Calculated properties

At the ωB97X-D3(BJ) level, an intermediate species in the vapor-phase ligand exchange of ScBr3 with BH3 producing ScHBr2 and BH2Br (singlet, with both the old and the new bonds) shows a Sc–Br distance (bond broken in the reaction) of 2.55 angstrom, a Mayer bond order of the reaction's scissile Sc–Br bond of 0.63, a B–H distance (bond broken in the reaction) of 1.23 angstrom, a Mayer bond order of the reaction's scissile B–H bond of 0.77, a Sc-H internuclear distance for the bond formed in going from reactants to products of 2.14 angstrom and a Sc-H MBO (bond formed on reaction) of 0.20.
According to ωB97X-D3(BJ), an intermediate of the gas-phase ligand exchange ScBr3 + Al(CH3)3 → Sc(CH3)Br2 + Al(CH3)2Br (singlet, with both the old and the new bonds) has a Sc–Br distance (bond broken in the reaction) of 2.53 angstrom, a Mayer bond order of the reaction's scissile Sc–Br bond of 0.75, an Al–C distance (bond broken in the reaction) of 2.09 angstrom, a Mayer bond order of the reaction's scissile Al–C bond of 0.62, a Sc-C internuclear distance for the bond formed in going from reactants to products of 2.25 angstrom and a Sc-C MBO (bond formed on reaction) of 0.61.
At the ωB97X-D3(BJ) level, the reactant adduct in the vapor-phase ligand-exchange step ScBr3 + Al(CH3)2Cl → ScBr2Cl + Al(CH3)2Br (singlet) shows a Sc–Br distance (bond broken in the reaction) of 2.54 angstrom, a Mayer bond order of the reaction's scissile Sc–Br bond of 0.73, an Al–Cl distance (bond broken in the reaction) of 2.11 angstrom, a Mayer bond order of the reaction's scissile Al–Cl bond of 1.17, a Sc-Cl internuclear distance for the bond formed in going from reactants to products of 4.47 angstrom and a Sc-Cl MBO (bond formed on reaction) of 0.00.
According to ωB97X-D3(BJ), gaseous ScBr (name: scandium monobromide) (remark: a ground state's spin is unsure) has a distance between Sc and Br of 2.469 angstrom.
According to ωB97X-D3(BJ), the bimolecular gas-phase exchange ScBr3 + AlCl3 → ScBr2Cl + AlBrCl2 has a Sc–Br bond distance (reacting bond, first reactant) of 2.41 angstrom, a Mayer bond index for the Sc-Br bond that reacts in the first reactant of 1.12, an atomic charge of Sc in the first reactant from Hirshfeld population analysis of 0.59 e, a length of the aluminum–chlorine bond that reacts in the second reactant of 2.07 angstrom, a BO_Mayer(Al–Cl) of the reacting bond in reactant 2 of 1.27 and an Al Hirshfeld charge (reactant 2) of 0.54 e.
According to ωB97X-D3(BJ), the reactant complex of the gas-phase ligand exchange ScBr3 + SiH3N(CH3)2 → Sc(N(CH3)2)Br2 + SiH3Br (singlet) has a Sc–Br distance (bond broken in the reaction) of 2.45 angstrom, a Mayer bond order of the reaction's scissile Sc–Br bond of 1.01, a Si–N distance (bond broken in the reaction) of 1.80 angstrom, a Mayer bond order of the reaction's scissile Si–N bond of 0.83, a Sc-N internuclear distance for the bond formed in going from reactants to products of 2.21 angstrom and a Sc-N MBO (bond formed on reaction) of 0.45.
At the ωB97X-D3(BJ) level, the reactant adduct in the vapor-phase ligand-exchange step ScBr3 + Si2H6 → ScHBr2 + SiH3SiH2Br (singlet) shows a Sc–Br distance (bond broken in the reaction) of 2.44 angstrom, a Mayer bond order of the reaction's scissile Sc–Br bond of 1.01, a Si–H distance (bond broken in the reaction) of 1.51 angstrom, a Mayer bond order of the reaction's scissile Si–H bond of 0.79, a Sc-H internuclear distance for the bond formed in going from reactants to products of 2.26 angstrom and a Sc-H MBO (bond formed on reaction) of 0.16.
At the ωB97X-D3(BJ) level, the gas-phase ligand exchange ScBr3 + SiH2Cl2 → ScBr2Cl + SiH2BrCl shows a Sc–Br bond distance (reacting bond, first reactant) of 2.41 angstrom, a Mayer bond index for the Sc-Br bond that reacts in the first reactant of 1.12, an atomic charge of Sc in the first reactant from Hirshfeld population analysis of 0.59 e, a length of the silicon–chlorine bond that reacts in the second reactant of 2.04 angstrom, a BO_Mayer(Si–Cl) of the reacting bond in reactant 2 of 1.18 and a Si Hirshfeld charge (reactant 2) of 0.35 e.